Simulation summary

Task: estimate the HSE06//r²SCAN+rVV10 result for fluorinated rutile TiO2(110), with 5.2 terminal F and 5.2 bridging F per nm² (remark: this level lies at the slab's back; the surface is metastable, as it has a lower form; a thin slab's edges, which may be those of its other face).
Answer: VBM energy with respect to the vacuum level -9.91 eV